DFT results

compound & case & functional & remark & stable charge across the gap of amorphous In3GaZn2O8 [e] \\
\hline
Hf_In defect near the interface between amorphous HfO$_{2}$ and the amorphous In$_{3}$GaZn$_{2}$O$_{8}$ beneath it & 1.5 Å into the amorphous In3GaZn2O8 from interface 1, at a site bonded to 5 O & DFT-r2SCAN & one site in one model; shallow levels aren't counted & 1 \\